Simulation summary

| crystal | system | method | remark | C_Q(⁷¹Ga) [MHz] |
|---|---|---|---|---|
| amorphous Ga-Zn oxide (Ga:Zn = 5:1) | Ga atom (bonded to 4 O; to 5 O without the defect; 2.86 Å from the defect) at an O vacancy with one H 3.9 Å away (charge -1; as H on metal; the missing O was bonded to 2 Ga and 2 Zn; the metals nearest to the vacant site are Ga at 1.4 Å, Ga at 1.7 Å, Ga at 2.1 Å, Ga at 3.0 Å and Ga at 3.6 Å) | LAK on r²SCAN geometries | such values missed their lab check; a learned potential made the glass; metals trap two of the electrons | 21.1 |